Q: What does PBE0-D3(BJ)//ωB97X-D3(BJ) give for the electron-attachment-induced cleavage of vapor-phase SnOF2 into neutral SnOF and the atomic fluorine anion (remark: not checked against measurements)?
A: The thermochemical threshold energy at 0 K is 0.30 eV.

Q: What does r2SCAN give for molecular O2 at an interstitial site in a-In-Zn-O (In:Zn atomic ratio 1:2) (at a site beside a void where it rests at charge 0 as a triplet O2 molecule, with O bonded to In at 2.62 Å, and O bonded to no metal) (remark: a learned potential made the glass; not checked against measurements, and a related check on crystals missed; one site in one model)?
A: The transition level below conduction band (0/-2) is 0.31 eV, the transition level below conduction band (0/-1) is 0.46 eV and the transition level below conduction band (-1/-2) is 0.16 eV.

Q: What does rev-vdW-DF2 give for diffusion of the Al vacancy along the coincidence interface of NiAl(110) with two sheets of graphene (matched at 9:20 surface cells, rotated by 30°, graphene strained by 0.8% and -1.2%) (remark: the same calculation in r2SCAN missed its lab check; an idealized interface)?
A: The segregation energy from the same defect in bulk NiAl (negative if bound) is 0.16 eV.

Q: What does CCSD(T)//ωB97X-D3(BJ) give for O atom loss from gaseous Ta(O)H2 to form TaH2 (remark: not checked against measurements; some of this molecule's thresholds have a large triples correction; a ground state's spin is unsure)?
A: The bond dissociation energy at 0 K is 8.60 eV.

Task: estimate the r2SCAN result for a substitutional As impurity (As_Ge) in germanium (in its lowest form at each charge).
Answer: isotropic principal value of the elastic dipole (positive if it expands the crystal) (charge +1, Fermi level at the valence band top) 1.3 eV

Q: What does transition-state theory on r2SCAN+rVV10 give for the reaction SiH4(g) → SiH3* + H* (dissociative adsorption; SiH3 goes to the Ge atom and H to the Si atom) at two neighbouring rebonded atoms at a step's foot (bare Si and bare Ge) on stepped Si(001)-(2×1) with rebonded SB steps, H-terminated except at the reaction site (4.73 nm² cell) (remark: this method missed its lab check on barriers)?
A: The log10 of the rate constant of crossing the barrier in s⁻¹ (from the adsorbed state, 800 °C) is 11.7.

Q: What does PBEsol ΔSCF on r2SCAN+rVV10 geometries give for an F atom (in C5HF6O2; bonded to C; one of 6 alike) of reacted hexafluoroacetylacetone (enol) (split into C5HF6O2 (on Hf) and H (on O)) on hydroxylated monoclinic HfO2 (-111) facet with 2.3 terminal OH and 2.3 μ-OH groups per nm² (coverage 0.76 per nm²) (remark: not checked against measurements; other products may be lower)?
A: The core-level F 1s binding-energy shift (relative to F bonded to C in gaseous Hhfac, 1.35 Å from its heavy neighbour) is -0.96 eV.

Task: estimate the rev-vdW-DF2 result for adsorbed CH3Cl on Si-terminated tetragonal MoSi2(112).
Answer: zero-point energy change on adsorption 0.02 eV, net Bader charge on the adsorbate 0.02 e, work function change on adsorption (one adsorbate per 1.24 nm²) -0.42 eV and highest harmonic wavenumber of the adsorbate 3086 cm-1